First-principles data

compound; symmetry; method; calculated band gap [eV]
AlLuNb2O8; Cm, No. 8; hybrid DFT (HSE06); 4.76